[HSE] CsLiCl2 [P4/nmm]: calculated least direct gap = 6.86 eV, calculated band gap with spin-orbit coupling = 6.64 eV